Computed values

N-terminated ε-TaN(10-11) with one Ta atom 0.6 Å below the surface replaced by Al by rev-vdW-DF2 => Al height above the topmost atoms of the clean surface -0.73 Å, distance of Al from the ideal lattice position 0.19 Å, d_min(Al–N) 1.90 Å, d_min(Al–Ta) 2.69 Å, Bader charge of the aluminum atom 2.22 e, largest atomic displacement in the host lattice 0.18 Å